DFT results

We ran LAK on r2SCAN geometries on a Zn atom (neighbours O at 1.89, 2.02 and 2.11 Å; H at 1.75 Å; nearest metal Ga at 2.82 Å; 1.71 Å from the defect) at an O vacancy holding one H (charge 0; as H on metal; the missing O was bonded to 1 In, 1 Ga and 1 Zn; nearest metals Zn at 1.7 Å, Ga at 1.9 Å, In at 2.8 Å, Ga at 3.2 Å and Zn at 3.7 Å) in a-InGaZnO$_{4}$ at a low density of 4.75 g/cm³ (remark: not checked against measurements; a learned potential made the glass; it may ionize in a larger cell; the isotropic part lacks core polarization; this form is never the stable one in HSE06) and found that its isotropic part of the ⁶⁷Zn hyperfine interaction is 63.8 MHz, its ⁶⁷Zn hyperfine tensor eigenvalue closest to zero is 60.0 MHz, its ⁶⁷Zn HFC tensor principal value of intermediate magnitude is 60.9 MHz and its largest-magnitude principal value of the ⁶⁷Zn hyperfine tensor is 70.7 MHz.